Calculated properties

Within GGA-PBEsol, wurtzite GaN with Ca on 12.5% of the cation sites and Si on 12.5% of the cation sites (stress-free, one quasi-random Ga36Ca6Si6N48 cell) (remark: not checked against measurements) is found to have a static dielectric constant in the c-plane, strain-clamped of 11.07 and an ε_33^S (static) of 11.80.

Within GGA-PBEsol, wurtzite AlN doped with 50% Ga on the cation sites (cell and ions relaxed to zero stress, single Al24Ga24N48 SQS cell) is found to have a static dielectric constant in the c-plane, strain-clamped of 9.13 and an ε_33^S (static) of 10.34.